Calculated properties

Q: What does HSE06 with 35% exact exchange give for monoclinic Cd2Al2Te5 [C2] (share: 35)?
A: The HSE06 band gap with 35% exact exchange is 2.63 eV.

Task: estimate the HSE06 with 35% exact exchange result for Ca2AuSb [Fm-3m] (share: 35).
Answer: HSE06 band gap with 35% exact exchange 0.43 eV